Within r2SCAN, monoclinic Au<sub>6</sub>Zr<sub>2</sub>Hf in C2/m is found to have a modulus of the zirconium nuclear quadrupole coupling e²Qq/h of 16.6 MHz and a highest nuclear quadrupole resonance frequency of zirconium of 4.98 MHz. Within r2SCAN, triclinic HgCuF<sub>3</sub> in P-1 is found to have an energy above hull (E<sub>hull</sub>) of 51 meV per atom, a cohesive energy of 2.99 eV atom⁻¹, a ρ of 6.75 g/cc and a heat of formation with spin-orbit effects included of -1.585 eV atom⁻¹. monoclinic TaGaCa<sub>2</sub>O<sub>6</sub> in C2/m was studied in r2SCAN, where its theoretical smallest direct gap including spin–orbit coupling (SOC) equals 4.59 eV. CsBeCl3 in C2/m was studied in r2SCAN+rVV10, where its K/G equals 2.16, its speed of longitudinal sound waves equals 2.97 km s⁻¹, its transverse wave speed c<sub>T</sub> equals 1.59 km s⁻¹, its average sound velocity equals 1.77 km s⁻¹, its θ<sub>Debye</sub> equals 175 K and its κ<sub>min</sub> equals 0.38 W/m·K. Within r2SCAN, hexagonal PtPd<sub>3</sub>LaB in P6/mmm is found to have a DOS(E<sub>F</sub>) (with SOC) of 0.30 per eV per atom. Within HSE06, cubic rubidium nickel trifluoride in Pm-3m is found to have a theoretical electronic band gap of 6.15 eV. tetragonal AlNi<sub>9</sub>As<sub>2</sub> in P4/mmm was studied in r2SCAN, where its plasma frequency ω<sub>p</sub> equals 2.34 eV, its square root of the mean-square Fermi velocity equals 2.38 ×10⁵ m/s, its product of electrical resistivity ρ and carrier mean free path λ equals 23.3 ×10⁻¹⁶ Ω m², its smallest intraband plasma frequency equals 1.89 eV, its highest plasma frequency ω<sub>p</sub> in any direction equals 2.53 eV and its resistivity × MFP along the best axis equals 20.4 ×10⁻¹⁶ Ω m². monoclinic CaRuP<sub>2</sub>O<sub>8</sub> in C2/m was studied in r2SCAN, where its largest spin magnetic moment in an atom-centered sphere equals 1.09 Bohr magnetons. HfNi2B2 in I4/mmm was studied in r2SCAN, where its modulus of the nickel nuclear quadrupole coupling e²Qq/h equals 2.06 MHz, its highest nuclear quadrupole resonance frequency of nickel equals 1.03 MHz, its electric field gradient (EFG) V<sub>zz</sub> at boron nuclei equals -0.21 ×10²¹ V/m², its boron electric field gradient (EFG) asymmetry parameter equals 0.00, its modulus of the boron nuclear quadrupole coupling e²Qq/h equals 0.210 MHz and its highest nuclear quadrupole resonance frequency of boron equals 0.105 MHz. monoclinic La<sub>3</sub>Si<sub>2</sub>O<sub>8</sub>Cl in C2/c was studied in r2SCAN shifted to the HSE06 gap, where its refractive index at 589 nm at 46° to the c axis equals 1.82, its refractive index along the b axis at 589 nm equals 1.83 and its refractive index n at 38° from [100] (λ = 589 nm) equals 1.85. tetragonal RhNi<sub>2</sub>Sb in I-4m2 was studied in r2SCAN, where its interband contribution to ε<sub>2</sub> at 0.5 eV equals 63, its interband contribution to ε<sub>2</sub> at 0.75 eV equals 37, its interband contribution to ε<sub>2</sub> at 1 eV equals 35, its interband contribution to ε<sub>2</sub> at 1.25 eV equals 32, its interband contribution to ε<sub>2</sub> at 1.5 eV equals 27 and its interband contribution to ε<sub>2</sub> at 2 eV equals 18. tetragonal Mn<sub>2</sub>TlRb<sub>2</sub>Cl<sub>7</sub> in I4/mmm was studied in r2SCAN+U+rVV10, where its nearest-neighbour bond length d(Mn–Cl) equals 2.50 Å, its nearest-neighbour bond length d(Rb–Cl) equals 3.24 Å and its nearest-neighbour bond length d(Tl–Cl) equals 3.49 Å. Within r2SCAN, orthorhombic Pd<sub>2</sub>NiCoAs<sub>2</sub> in Ibam is found to have an occupation n_4s per As atom of 1.6, an occupied As 4s band centre relative to E<sub>F</sub> of -12.73 eV, an occupation n_4p per As atom of 3.6 and an occupied As 4p band centre relative to E<sub>F</sub> of -5.44 eV. Within r2SCAN, tetragonal NbZr<sub>2</sub>Mg in P4/mmm is found to have a Zr-4d N(E<sub>F</sub>) per eV per Zr atom of 0.99 and a Nb-4d N(E<sub>F</sub>) per eV per Nb atom of 1.11. Within r2SCAN, monoclinic Al<sub>5</sub>Co<sub>4</sub>Si in C2/m is found to have a 450 nm reflectance of 29 %, a 550 nm reflectance of 46 %, a 633 nm reflectance of 53 % and a 650 nm reflectance of 55 %. Within r2SCAN+rVV10, Y4Te3Se4 in C2/m is found to have a 44 component of the elastic stiffness tensor in Voigt notation of 26.5 GPa, a 55 component of the elastic stiffness tensor in Voigt notation of 31.9 GPa, a 66 component of the elastic stiffness tensor in Voigt notation of 24.9 GPa, a 15 component of the elastic stiffness tensor in Voigt notation of -4.0 GPa, a 25 component of the elastic stiffness tensor in Voigt notation of -0.1 GPa and a 35 component of the elastic stiffness tensor in Voigt notation of -1.4 GPa.